First-principles data

## Ta$_2$NbCN$_2$ (No. 8)
HISS results
calculated energy gap: 0.00 eV

## Mg$_4$STe$_3$ (No. 8)
LDA results
average volume per atom: 30.0 Å³/atom

## Ni2GaAl (P4/mmm)
PET-OMAD-S (machine-learned potential) results
G$_{VRH}$: 44.62 GPa
Hill-averaged Young's modulus: 122.1 GPa
elastic stiffness c11: 168.8 GPa
elastic stiffness c12: 148.6 GPa
elastic stiffness c13: 145.9 GPa
elastic stiffness c33: 174.5 GPa

## Ge$_3$C (No. 166), +2.4% biaxial strain parallel to (0001)
GFN1-xTB (tight binding) results
average volume per atom: 19.2 Å³/atom

## Ca$_2$Pd$_3$Si (No. 166), +2% (11$\bar{2}$0) biaxial strain, out-of-plane dimension fixed
PET-OMat-S (machine-learned potential) results
E$_{strain}$: 9.488 meV atom⁻¹
mean in-plane stress σ$_∥$ (positive = tensile): 3.899 GPa

## NaBaNb$_2$O$_6$ (No. 123)
LDA results
electronic density of states near the Fermi level (within about 0.2 eV): 0.173 states/eV per atom

## Cd$_3$Sn$_2$Se$_2$Te$_3$ (No. 160), lattice fixed to that of Pb$_3$Sn$_2$Se$_2$Te$_3$
MS0 results
electronic density of states near the Fermi level (within about 0.2 eV): 0.091 states/eV per atom

## Fe7Pt (Im-3m), on the lattice of Fe7Ni
HSE06 results
min. optical phonon freq. at Γ (imag. as negative): 107.8 cm^-1

## CrMn$_2$Ga (No. 225)
SOGGA results
remark: doubtful
min. optical phonon freq. at Γ (imag. as negative): 148.2 cm^-1

## BaAgZn2 (R3m)
PBEsol results
elastic stiffness c13: 20.90 GPa
elastic stiffness c33: 62.52 GPa
elastic stiffness c44: 6.69 GPa
intraband plasma frequency ω$_p$ (isotropic average): 5.003 eV
Drude ħω_p (ab-plane component): 5.726 eV
c-axis Drude plasma frequency: 3.084 eV

## ZrAl2Si2 (P-3m1)
LDA results
electronic density of states near the Fermi level (within about 0.2 eV): 0.250 states/eV per atom

## Mo3Rh2Co (P-6m2)
r2SCAN results
remark: without LO-TO splitting
highest-frequency Γ mode without LO–TO splitting: 220 cm^-1

## Cd3ZnS3Te (P3m1)
optB88-vdW results
calculated energy gap: 0.00 eV

## CaThF6 (Fm-3m)
HISS results
bulk modulus K: 54 GPa

## Zn$_4$Se$_3$Te (No. 25)
r2SCAN+rVV10 results
min. optical phonon freq. at Γ (imag. as negative): 52.83 cm^-1

## Ag$_2$Al$_2$TeSe$_3$ (No. 5)
evGW0@r2SCAN results
calculated energy gap: 2.36 eV

## CdInPSe (R3m)
GAM results
conduction-band effective mass: 0.06 m0

## Mo$_3$Ru$_2$Cu (No. 123)
PBEsol results
min. optical phonon freq. at Γ (imag. as negative): 93.57 cm^-1
phonon-limited basal-plane resistivity at 300 K: 14.60 micro-ohm cm
e-ph resistivity at 300 K (I ∥ c): 32.26 micro-ohm cm
λ$_e$-ph: 0.814
electron mean free path (EMFP) at 300 K: 3.918 nm

## AuNiSn (No. 129)
MACE-MPA-0 (machine-learned potential) results
remark: without LO-TO splitting
highest-frequency Γ mode without LO–TO splitting: 159 cm^-1

## KRb3Br3ClF4 (Amm2)
PBEsol results
formation enthalpy: -1.88 eV/atom

## HgMg$_3$SeTe$_3$ (No. 38)
PBEsol results
average volume per atom: 31.7 Å³/atom

## Na$_2$SnF$_6$ (sodium hexafluorostannate) (No. 162)
DD-RSH-CAM results
calculated energy gap: 12.82 eV

## AuCN (gold(I) cyanide) (No. 160)
PBEsol+D3(BJ) results
remark: doubtful: it relaxed to a cell whose proportions differ from the given one's by over 8%
calculated minimum vertical band gap: 2.606 eV

## Pd$_2$PtCu (No. 123), lattice fixed to that of Pd$_2$PtAu
PBEsol results
min. optical phonon freq. at Γ (imag. as negative): 80.31 cm^-1

## Sc3RuGa3Ge2 (P-62m)
LDA results
average volume per atom: 16.5 Å³/atom

## TaMo$_3$ (No. 225)
PET-OMat-S (machine-learned potential) results
average volume per atom: 16.3 Å³/atom

## Li$_5$AgSb$_2$O$_8$ (No. 81)
HSE06 results
remark: doubtful: the cell and its end members may not have kept one structure
alloy formation enthalpy from the P$\bar{4}$3n parent compounds Ag$_3$SbO$_4$ and Li$_3$SbO$_4$: 13.48 meV atom⁻¹

## Ga$_3$AlPSb$_3$ (No. 25)
PET-OMAD-S (machine-learned potential) results
average volume per atom: 26.3 Å³/atom

## FeNi$_2$Te$_4$ (No. 12), +3% (001) biaxial strain, out-of-plane dimension fixed
r2SCAN results
mean nearest-neighbor separation: 2.609 Å
shortest Fe nearest-neighbour distance: 2.664 Å
maximum first-shell Fe–neighbour separation r$_{max}$: 2.818 Å

## CrMoNi$_8$ (No. 83)
MACE-MPA-0 (machine-learned potential) results
average volume per atom: 11.4 Å³/atom

## SrAgIBr$_5$ (No. 1)
SOGGA results
formation enthalpy: -0.97 eV/atom

## LaIrZn (P-6m2)
OFR2 results
remark: doubtful
average Fermi velocity: 3.690 10⁵ m/s